DFT results

aqueous cleavage of the Zn-O bond of Zn(OH)(H2O)2-OGa(OH)2(H2O) (a cluster model of an oxide of In, Ga, Zn or Sn, such as IGZO or ITO) by F⁻, 3 additional explicit water molecules, 1 M etchant, pathway in which the metal first binds the incoming group; ωB97M-V/SMD//B3LYP-D4 (remark: this method missed its lab check; includes the metal's uptake of water; the metal may hold too few waters; forms with a further bridge, which can be much lower, were left out); electronic energy of the pre-reaction complex with respect to the separated reactants: -74.6 kJ mol⁻¹; electronic energy of transition state 1 (zinc–fluorine bond formation) referenced to the infinitely separated reactants: -62.4 kJ mol⁻¹; ΔE_elec (separated reactants → INT, bond intact, new metal-bound group other than H2O): -86.0 kJ mol⁻¹; ΔE(TS2, Zn–O cleavage) relative to separated reactants: -57.9 kJ mol⁻¹; electronic energy of the post-reaction complex with respect to the separated reactants: -69.2 kJ mol⁻¹
amorphous phase of In-Ga-Zn-O with 2:1:1 cation stoichiometry, O atom (of a hydroxyl; neighbours Zn at 1.96 Å (which has 4 O), In at 2.22 Å (6 O); H at 0.968 Å; 0.97 Å from the defect) at interstitial H (charge -1; as a hydroxyl; nearest metals Zn at 2.4 Å, Ga at 2.9 Å, In at 2.9 Å, In at 2.9 Å and In at 3.0 Å); r2SCAN meta-GGA (remark: such values missed their lab check; a learned potential made the glass; it may ionize in a larger cell; metals trap two of the electrons, and in HSE06 such forms are almost never as stable as charge +1); ¹⁷O quadrupole coupling constant (C_Q): -6.38 MHz; EFG asymmetry parameter η: 0.39
one Nb atom on free-standing monolayer 1T-PtS2 with one S vacancy in the upper face, where it lands from below; r2SCAN+rVV10; Bader charge on the Nb atom: 1.33 e; m_Hirshfeld(Nb): 2.06 Bohr magnetons; total magnetic moment: 3 Bohr magnetons; minimum Nb–S distance: 2.35 Å; minimum Nb–Pt distance: 2.71 Å
amorphous phase of In-Ga-Zn-O with 5:1:6 cation stoichiometry, O atom (neighbours Zn at 1.93 Å (which has 4 O), In at 2.03 Å (6 O), In at 2.25 Å (6 O)), melt-quench model no. 4, without defects, 1 eV smearing, energy calibration from the experimental ZnO peak position; r2SCAN with a full core hole (remark: not checked against measurements; a learned potential made the glass); maximum cross-section σ_max of the 1st of 2 O K-edge absorption peaks: 0.91 Mb; cross section at the 2nd of 2 maxima in the O K-edge NEXAFS: 0.77 Mb
ZrO2:Ce (Pca2₁, Ce on 6.25% of cation sites), (111) thin film, in-plane biaxial strain -3%, one Zr30Ce2O64 quasirandom supercell, homogeneous ferroelectric switching along the polar/spacer layer-exchange path; GGA-PBEsol (remark: the same calculation in r2SCAN+rVV10 missed its lab check; real films switch at far lower fields); intrinsic coercive field from max. dE/dP along the path, forward switching: 8.1 MV/cm; intrinsic coercive field from max. dE/dP along the path, backward switching: 8.1 MV/cm
P-4m2 Si3Ge with 6.25% of the Ge atoms replaced by P (7.5×10²⁰ cm⁻³), ordered alloy phase, periodic dopants in the neutral charge state, undoped r2SCAN lattice vectors, spin-orbit effects omitted; LAK on r2SCAN geometries (remark: not checked against measurements); VBM shift upon doping, with host-core alignment: -0.066 eV; retained spectral weight at the valence band maximum (VBM): 98 %; percentage contribution of phosphorus to the valence band maximum (VBM): 1.3 %; CBM energy of the doped crystal relative to the pristine CBM, after alignment at the host cores: -0.076 eV; fraction of spectral weight preserved at the conduction band edge: 97 %; phosphorus character of the conduction band edge: 4.6 %
polar orthorhombic Hf0.5Zr0.5O2 (space group 29) with cation-site Tb at 12.5% and compensating O vacancies on 3.12% of the O sublattice, fully relaxed, one Hf14Zr14Tb4O62 special quasirandom structure (SQS), single-domain, x_1 along the long axis and x_3 along P, with P referenced to fluorite; DFT-LDA (remark: not checked against measurements); elastic modulus C11: 352 GPa; elastic modulus C22: 389 GPa; elastic modulus C33: 390 GPa; elastic modulus C23: 142 GPa; elastic modulus C13: 134 GPa; elastic modulus C12: 160 GPa
one W atom on free-standing pristine monolayer 1H-MoS2, at 6% biaxial tension; HSE06+rVV10 on r2SCAN+rVV10 geometries (remark: the same calculation in r2SCAN+rVV10 missed its lab check); adsorption energy at the most stable site, relative to the isolated atom (positive = bound): 5.98 eV; transition-state energy for penetration relative to the free atom: -3.46 eV
freestanding (101)-oriented tetragonal Hf0.5Zr0.5O2 (P42/nmc) thin film with a thickness of 5 cation layers, cations ordered in alternating Hf and Zr planes, 4 HF added to each face of the 45 Å² surface cell, Miller indices for a 3.6 × 3.6 × 5.2 Å cell; one-shot HSE06 on r2SCAN+rVV10 orbitals and geometries (remark: not checked against measurements); energy of the uncleaved crystal above the bulk monoclinic phase (space group P21/c): 125.9 meV per cation
reaction Cu(hfac)2(g) + 6 Al(CH3)2Cl(g) → CuAl(s) + 2 Al(hfac)(CH3)2(g) + 3 Al(CH3)Cl2(g) + 5 CH3(g), hfac: hexafluoroacetylacetonate; ωB97M(2) with measured sublimation enthalpies and rev-vdW-DF2's formation energy of the solid (remark: the same calculation in ωB97M-V missed its lab check); Δ_rH(298 K): 4.02 eV
low quartz (SiO2), Cu substitutional on Si, charge +1, spin 2, about C2 symmetry, nucleus: O with 1 Si at 1.65 Å and 1 Cu at 1.74 Å, 1.74 Å from the atom with the most spin, mean of 2 alike; DD-PBE0 on HSE06 geometries (remark: a lower, rearranged state exists); isotropic hyperfine interaction with the oxygen-17 nucleus: -18.3 MHz; ¹⁷O anisotropic HFCC A_aniso (A∥ = A_iso + 2A_aniso): -15.0 MHz; C_Q(¹⁷O): 5.77 MHz; site spin magnetisation (Voronoi-cell integration): 0.474 electrons
amorphous phase of In-Ga-Zn-O with 1:1:2 cation stoichiometry, Zn atom (bonded to 4 O; 3.83 Å from the defect) at an O vacancy holding one H (charge -1; as H on metal; the missing O was bonded to 2 In and 2 Zn; nearest metals Zn at 1.6 Å, In at 1.9 Å, Zn at 2.3 Å, In at 2.8 Å and Zn at 3.5 Å); r2SCAN meta-GGA (remark: not checked against measurements; a learned potential made the glass; metals trap two of the electrons, and in HSE06 such forms are almost never as stable as charge +1; without the cell's charged background, about 0.2 eV higher per unit of positive charge; with the core hole its sign may differ); initial-state Zn 1s core-level binding energy shift relative to the Zn average in the defect-free film: -0.01 eV; initial-state Zn 1s core-level binding energy shift relative to the same atom in the defect-free structure: 0.23 eV